First-principles data

crystal & space group & case & theory & distance from ruthenium to the furthest atom in its first coordination sphere [Å] & average transverse strain [%] \\
\hline
Ti6Nb3FeRu2 & Cmmm & -4.5% uniaxial strain along [100] & DFT (r2SCAN) & 2.714 & 2.071 \\